When the 197Au nuclear gamma resonance (NGR) spectrum of Y<sub>2</sub>Cu<sub>2</sub>Au in P4/mbm is calculated with r2SCAN, the Au quadrupole splitting is 2.60 mm/s, the electric field gradient V<sub>zz</sub> at Au is 24.5 ×10²¹ V/m² and the gold electric field gradient (EFG) asymmetry parameter is 0.00.